Simulation summary

compound  space group  case  theory  density of states within about 0.4 eV of the Fermi level [states/eV per atom]
Ta2SrNaO6  Cmmm  neutral point defect V_{Ta}, cell size N_atoms = 30  HSE03+SOC  0.435
Ca3NTe  Pm-3m  neutral Te vacancy, 40-atom cell  LAK  0.337
Al6Ni5Ru  Cmmm  -  LDA  0.465
Ir2Ba  P4_332  point defect Si_{Ir}, 1 of 16 replaced  PBEsol  0.563